{"formula": "isolated system of one neutral beryllium atom and one neutral chromium atom", "case": "lowest-energy state found, μ > 0 for Cr(δ+) polarity", "xc": "scalar-relativistic r²SCAN", "dipole moment (0.7 Å apart) [D]": 2.86, "dipole moment (0.8 Å apart) [D]": 3.08, "dipole moment (0.9 Å apart) [D]": 3.24, "dipole moment (1 Å apart) [D]": 3.51, "dipole moment (1.1 Å apart) [D]": 3.57, "dipole moment (1.2 Å apart) [D]": 1.81}
{"formula": "gaseous TaCl5(NCMe)", "case": "name: (acetonitrile)pentachlorotantalum", "xc": "ωB97M-V without VV10//ωB97X-D3(BJ)", "dipole moment [D]": 7.86}
{"formula": "gaseous Ta(NEt2)5", "case": "from the crystal with space group P1, 3 formula units per primitive cell, hypothetical packing copied from the Nb analogue", "xc": "rev-vdW-DF2", "dipole moment [D]": 0.09, "mean Ta-N bond length [Å]": 2.045}
{"formula": "isolated system of one neutral hydrogen atom and one neutral scandium atom", "case": "lowest-energy state found, μ > 0 for Sc(δ+) polarity", "xc": "scalar-relativistic r²SCAN", "dipole moment (1.2 Å apart) [D]": 0.99, "dipole moment (1.3 Å apart) [D]": 0.98, "dipole moment (1.4 Å apart) [D]": 1.81}
{"formula": "gaseous GaCl2I", "case": "name: dichloroiodogallium", "xc": "ωB97M-V without VV10//ωB97X-D3(BJ)", "dipole moment [D]": 1.01}
{"formula": "gaseous SiCl3(acac)", "case": "name: (acetylacetonato)trichlorosilane", "xc": "ωB97M-V without VV10//ωB97X-D3(BJ)", "dipole moment [D]": 8.06}
{"formula": "gaseous FeCpH(CO)2", "case": "name: dicarbonyl(cyclopentadienyl)hydridoiron", "xc": "ωB97M-V without VV10//ωB97X-D3(BJ)", "dipole moment [D]": 2.53}
{"formula": "gaseous Sn(SH)3", "case": "name: tris(sulfanyl)tin", "xc": "ωB97M-V without VV10//ωB97X-D3(BJ)", "dipole moment [D]": 2.09}
{"formula": "gaseous Fe(allyl)", "case": "name: (allyl)iron", "xc": "ωB97M-V without VV10//ωB97X-D3(BJ)", "remark": "a ground state's spin is unsure", "dipole moment [D]": 1.07}
{"formula": "gaseous TiCl3(NEtMe)", "xc": "PBE0-D3(BJ)", "dipole moment [D]": 4.28, "HOMO energy [eV]": -7.59, "computed HOMO-LUMO gap [eV]": 4.80, "zero-point energy [kJ/mol]": 301.4, "standard entropy at 298 K [J/(mol K)]": 463, "harmonic wavenumber of the strongest infrared band [cm-1]": 482}
{"formula": "gaseous TeMeF", "xc": "PBE0-D3(BJ)", "dipole moment [D]": 2.60, "HOMO energy [eV]": -6.17, "computed HOMO-LUMO gap [eV]": 4.09, "zero-point energy [kJ/mol]": 99.9, "standard entropy at 298 K [J/(mol K)]": 304, "harmonic wavenumber of the strongest infrared band [cm-1]": 614}
{"formula": "gaseous Ru(NH2)2(CO)3", "xc": "ωB97X-D3(BJ)", "dipole moment [D]": 1.11}
{"formula": "gaseous Hf(NMe2)4(PH3)", "xc": "PBE0-D3(BJ)", "dipole moment [D]": 1.73, "HOMO energy [eV]": -5.44, "computed HOMO-LUMO gap [eV]": 5.03, "zero-point energy [kJ/mol]": 921.5, "standard entropy at 298 K [J/(mol K)]": 687, "harmonic wavenumber of the strongest infrared band [cm-1]": 990}
{"formula": "gaseous RhF6", "xc": "ωB97X-D3(BJ)", "dipole moment [D]": 0.00}
{"formula": "gaseous WF4", "case": "name: tungsten tetrafluoride", "xc": "ωB97M-V without VV10//ωB97X-D3(BJ)", "dipole moment [D]": 0.00}
{"formula": "gaseous Ti(SiH3)Br3", "xc": "ωB97X-D3(BJ)", "dipole moment [D]": 0.12}